{"formula": "Ta", "sg": "Im-3m", "xc": "PBEsol", "density of states within about 0.4 eV of the Fermi level [states/eV per atom]": 1.276, "shear modulus (Hill average) [GPa]": 64.71, "Young's modulus (Hill average) [GPa]": 175.8, "elastic constant C11 [GPa]": 278.6, "elastic constant C12 [GPa]": 170.5, "elastic constant C44 [GPa]": 73.00, "measured": "shear modulus 68.9 GPa (fiber), Young's modulus 186 GPa (body-centered cubic, 298 K), C11 261 GPa (bcc), C12 158.16 GPa (bcc), C44 82 GPa (single crystal, 300 K)"}
{"formula": "MoWC2", "sg": "Pmm2", "case": "1 + 1 superlattice", "xc": "LDA", "density of states within about 0.4 eV of the Fermi level [states/eV per atom]": 0.192}
{"formula": "B2 IrAl", "xc": "PBEsol", "remark": "doubtful", "density of states within about 0.4 eV of the Fermi level [states/eV per atom]": 0.267}